Calculations on an O atom (neighbours Zn at 1.95 Å (which has 4 O), Zn at 1.98 Å (4 O), In at 2.09 Å (5 O), In at 2.21 Å (5 O)) in amorphous In-Zn-O with In:Zn = 1:2 (undefected host, quenched structure no. 3, broadening width 1 eV, energies corrected to reproduce the experimental peak in ZnO) with LAK with a full core hole on r²SCAN geometries (remark: such values missed their lab check; a learned potential made the glass) yield an onset of the O K-edge absorption (where the cross-section reaches 0.25 Mb) of 531.77 eV, a centroid of the O K-edge absorption (over 528 to 548 eV) of 538.69 eV, a peak energy of the O K-edge absorption (1st of 4 peaks) of 533.2 eV, a peak energy of the O K-edge absorption (2nd of 4 peaks) of 535.9 eV, a peak energy of the O K-edge absorption (3rd of 4 peaks) of 537.6 eV and a peak energy of the O K-edge absorption (4th of 4 peaks) of 545.9 eV.

Calculations on the reaction O-H* + Co(MeCp)2 → O-Co(MeCp)* + MeCpH (first ligand exchange) on silanol-terminated SiO2(101) in the α-cristobalite structure, α_OH = 4.9 OH/nm² (single silanols only) (1.63 nm² surface cell) with r²SCAN+rVV10 (remark: this method missed its lab check on barriers; a spin crossing wasn't calculated; its electronic state is in doubt) yield an overall barrier (largest rise from any state to a later one, desorption included) of 1.75 eV.

With r²SCAN on HSE06 geometries, we obtain for the aluminum–titanium complex (Al_Zr–Ti_Hf) in ZrHfO4 (Pc) (polar orthorhombic phase, alternating Hf/Zr (001) layers, charge state -2, S = 1/2, approximately C1 symmetry) a net spin on all the Al atoms of 0.00 electrons, a net spin on all the Hf atoms of 0.01 electrons, a net spin on all the O atoms of 0.08 electrons, a net spin on all the Ti atoms of 0.87 electrons and a net spin on all the Zr atoms of 0.03 electrons.

Calculations on an isolated Al adatom on Cu(100) under 1.5% biaxial compressive strain with transition-state theory on PBEsol with r²SCAN+rVV10's prefactor (remark: not checked against measurements; the prefactor is assumed, and may be tenfold off) yield a rate per path of exchange with a surface atom (25 °C) of 0.036 s⁻¹, a rate per path of exchange with a surface atom (100 °C) of 26 s⁻¹, a rate per path of exchange with a surface atom (250 °C) of 49000 s⁻¹ and a rate per path of exchange with a surface atom (400 °C) of 3.2e+06 s⁻¹.

With r²SCAN+rVV10, we obtain for polar orthorhombic (Pca21) Hf0.5Zr0.5O2 with Ba on 6.25% of the cation sites and compensating vacancies on 3.12% of the O sites ((001) film at +2% biaxial strain, one quasi-random Hf15Zr15Ba2O62 cell, lowest unconstrained path found for polarization reversal in 32 formula units) a volume per cation site (at the transition state) of 35.51 Å³ and a calculated band gap (at the transition state) of 4.42 eV.

With r²SCAN+rVV10, we obtain for the etch step CCl4(g) → CCl3 (near the surface, with no covalent bond to it) + Cl (on 1 In) (CCl4 breaking its C-Cl bond) on bare InP(110) (1.47 nm² cell) a Bader charge of the reacting In atom at the transition state of 1.04 e, a Bader charge of the reacting C atom at the transition state of 0.47 e and a Bader charge of the reacting Cl atom at the transition state of -0.52 e.

With rev-vdW-DF2, we obtain for the reaction Ru(EtCp)(dmpd)* → Ru(cyclo[C(CH2CH3)CCHCHCH])(dmpd)* + H* on Ru(10-15) precovered with 11.8 H per nm² (1.69 nm² cell, dmpd: 2,4-dimethylpentadienyl) (remark: this method missed its lab check on clean surfaces' barriers; the barrier may be far too high, as the path may not begin at the reactant's lowest pose) an activation barrier from the adsorbed reactant of 1.04 eV and an energy of the transition state relative to the gas-phase reactant of -1.76 eV.

Calculations on a CH4 adsorbate on Si-terminated NbSi2(10-12) bearing 3.9 Cl atoms nm⁻² (surface cell area 1.53 nm²) with rev-vdW-DF2 yield a C-H bond length within the adsorbate of 1.10 Å.

With PBEsol, we obtain for O diffusion along the coincident-site Rh(111)/Si3N4(0001) heterointerface (β-Si3N4) (25:3 heterointerface supercell, azimuthal angle 30°, misfit strain of 2% and 2% accommodated in Si3N4) (remark: the same calculation in r2SCAN missed its lab check; an idealized interface; metastable, as the host can rebuild around the defect) an energy of the interstitial O above the most stable state of O there of 0.19 eV.

Calculations on the reaction ZrCp2Cl2* → ZrCpCl2* + (Cp)* on Al-terminated D023-ZrAl3(110) with optB88-vdW//rev-vdW-DF2 (remark: this method puts whole depositions too far uphill) yield a reaction energy (each species adsorbed separately) of -0.48 eV.

Calculations on Gd-substituted m-phase Hf0.75Zr0.25O2 (P21/c) with a Gd cation fraction of 6.25% and a compensating O-vacancy fraction of 1.56% (zero external stress, random alloy modelled by one Hf23Zr7Gd2O63 SQS) with HSE06 on r²SCAN+rVV10 geometries (remark: not checked against measurements; 4f levels left out) yield a highest filled level relative to the polar Pca21 phase's (aligned at the anions) of 0.05 eV and a lowest empty level relative to the polar Pca21 phase's (aligned at the anions) of 0.46 eV.

Calculations on Sr on Si's site in HfSiO4 (I41/amd) with r²SCAN (remark: this charge state isn't settled) yield a distance from the Sr atom to its nearest neighbour, O (charge -2) of 2.17 Å and a displacement of the Sr atom from the lattice site (charge -2) of 0.75 Å.

With HSE06-D3//r²SCAN+rVV10, we obtain for ZrCp(NMe2)3 adsorbed on fluorinated bixbyite Y2O3(111), with 3.1 bridging F per nm² (non-dissociative adsorption, θ = 0.52 nm⁻²) (remark: not checked against measurements) an adsorption energy (negative if bound) of -2.36 eV.

Calculations on a Hf atom (bonded to 7 O at 1.96 to 2.40 Å; 0.3 Å into the amorphous SiO2 from the SiO2/HfO2 interface nearest the channel's lower face) in a stack of HfO2/SiO2 on Si(001) with HSE06 ΔSCF (remark: atoms' shifts narrowly missed their lab check; one small model of the interface; a final state kept from drawing electrons into an empty level; the frozen core made Hf's shifts 21% too large in test molecules; includes this model's interface dipole) yield a core-level Hf 4f binding-energy shift (relative to the mean line inside the amorphous HfO2) of 0.05 eV.

Calculations on the reaction Rh(PF3)* → Rh* + PF3* on Si-terminated MnP-type RhSi(011) (axes b < a < c) precovered with 15.2 Si per nm² (surface cell area 1.58 nm²) with rev-vdW-DF2 (remark: this method missed its lab check on clean surfaces' barriers; the surface itself rearranges; only an estimate, as no saddle converged; it binds differently on the clean surface) yield an energy of the transition state less that on the clean surface, both relative to the gas of -1.05 eV.

Calculations on a Ga dangling-bond centre with two As and one O neighbours near the interface of Al2O3 and cation-terminated In0.5Ga0.5As(001) (0.5 Å into the In0.5Ga0.5As from interface 1, the upper cation-terminated (001) face of In0.5Ga0.5As against Al2O3, total charge 0, reaction: Ga-H + HF → Ga-F + H2) with r²SCAN + transition-state theory with a kT/h prefactor (remark: one path at one site in one model; not checked against measurements) yield a log10 of the zero-point-corrected forward rate per second (at 125 °C) of 9.1, a log10 of the zero-point-corrected forward rate per second (at 400 °C) of 10.9, a log10 of the zero-point-corrected reverse rate per second (at 125 °C) of 0.1 and a log10 of the zero-point-corrected reverse rate per second (at 400 °C) of 5.5.

With harmonic transition-state theory on RPBE//rev-vdW-DF2, we obtain for the reaction CH3CH2I* → CH3CHI* + H* on Ir(111) precovered with 2.9 PF3 per nm² (1.03 nm² cell) (remark: any barrier to entering the layer is left out; further bonds break past the saddle) a log10 of the reaction probability per collision from the gas (300 °C, if the layer doesn't block it) of -14.5.

Calculations on Ca on Ga's site in beta-Ga2O3 (C2/m) (on the Ga site with 6 O neighbours at a mean 2.00 Å, net spin 1 μB at charge 0 and 0 μB at charge -1) with r²SCAN yield a mass-weighted displacement ΔQ between the charge states (0/-1) of 0.75 amu^½ Å and a largest displacement of an atom between the charge states (0/-1) of 0.03 Å.

Calculations on a calcium-on-tin substitution (Ca_Sn) in cassiterite (SnO2) (charge +1, spin 3/2, about Cs symmetry, nucleus: Sn with 6 O at 2.00 to 2.11 Å, 2.09 Å from the atom with the most spin) with HSE06 (remark: the ground state is unsure) yield a net spin on the atom (in its Voronoi cell) of -0.014 electrons, a net s spin on the atom (in its PAW sphere) of -0.008 electrons, a net p spin on the atom (in its PAW sphere) of -0.016 electrons, a net d spin on the atom (in its PAW sphere) of -0.005 electrons and a net f spin on the atom (in its PAW sphere) of 0.003 electrons.

Calculations on a Ga atom (bonded to 5 O at 1.88 to 2.18 Å) in amorphous Ga-Zn-O with Ga:Zn = 1:1 (melt-quench model no. 6, without defects) with r²SCAN (remark: such values missed their lab check; a learned potential made the glass) yield a quadrupole coupling C_Q of ⁷¹Ga of -16.7 MHz and a field-gradient asymmetry η of 0.75.

Calculations on Zn substituted at the Ta position in non-crystalline TaN (averaged over sites) with RPBE on r²SCAN geometries (remark: not checked against measurements; a learned potential made the glass; only 1 site gave a value; sites were chosen for an easy hop of the host's atom) yield a binding energy to a neighbouring Ta vacancy (positive if they attract) of 0.37 eV.

With transition-state theory on r²SCAN+rVV10, we obtain for the reaction Si-H + HBr → Si-Br + H2 of one molecule with one Si-H bond in silicon-rich hydrogenated amorphous silicon nitride (SiN:H) with 13% H (modelled as Si52N56H16) (at one 1.49 Å bond picked as typical, with the attacked Si bonded to 2 H and 2 N, and the leaving H to 1 Si) (remark: not checked against measurements; the glass is a bond-switching model; no tunnelling or back reaction) a log10 of the prefactor in s⁻¹ (including the zero-point term, 25 °C) of 13.6, a log10 of the rate constant in s⁻¹ (once the molecule is beside the bond, 400 °C) of 11.4, a log10 of the rate per bond in s⁻¹ (in equilibrium with the gas at 1 bar, 400 °C) of -5.1, a log10 of the prefactor in s⁻¹ (including the zero-point term, 400 °C) of 13.4, a log10 of the rate constant in s⁻¹ (once the molecule is beside the bond, 900 °C) of 12.2 and a log10 of the rate per bond in s⁻¹ (in equilibrium with the gas at 1 bar, 900 °C) of -0.6.

Calculations on an unsupported monoclinic θ-Al2O3(-201) film (C2/m, 6 cation layers) (indexed with a = 11.8 Å, b = 2.9 Å, c = 5.6 Å, (2×1) slab, each surface with 4 adsorbed H2O per 41 Å²) with one-shot HSE06 on r²SCAN+rVV10 orbitals and geometries (remark: the same calculation in r2SCAN+rVV10 missed its lab check) yield a surface energy (mean of both faces, relative to the crystal and free H2O at 0 K) of -0.73 J/m2 and an energy change from the bare film (per H2O taken up, negative if favorable) of -1.273 eV.

Calculations on a MoS2 multilayer of 6 layers in the AbA BcB CaC BcB AbA BcB stacking order (sites labeled bottom to top, uppercase for anions and lowercase for cations) with LDA (remark: not checked against measurements; the LDA lacks long-range dispersion) yield an interlayer binding energy (per interface) of 12.56 meV/Å².